Calculated properties

Within r2SCAN, ordered Si₀.₅Ge₀.₃₇₅Sn₀.₁₂₅ [Cm] (+2.4% uniaxial strain along [010]) is found to have a computed smallest direct gap of 0.396 eV.